DFT results

At the r2SCAN meta-GGA level, a Ga-on-Zn substitution (GaZn) in zinc telluride (charge state +1) shows a diagonal element of the isotropic on-site force-constant matrix of Ga of 7.6 eV/Å².